GaB$_{3}$Sb$_{3}$As (space group Pmm2) | r²SCAN | hole mass (harmonic mean over directions) 0.179 m_e